Calculated properties

Compound	Space group	System	Theory	Remark	E − E(P3m1 order, 40% unlike pairs) [meV/atom]
Ta2TiSiC4	P3m1	P3m1 order with 10% unlike pairs	HSEsol	doubtful: it includes the strain energy of another functional's geometry	0.662
Ga$_{4}$N$_{2}$PAs	P3m1	10% unlike-species pairs, P3m1 ordering	PET-OMat-S (machine-learned potential)	-	-19.31